{"formula": "tetragonal BaPt2Sn2", "sg": "I4/mmm", "xc": "PBEsol", "volume per atom [A^3/atom]": 24.6}
{"formula": "Sc2CoAl8", "sg": "P4/mmm", "xc": "HSE06", "remark": "doubtful: it includes the strain energy of another functional's geometry", "heat of formation [eV per atom]": -0.47}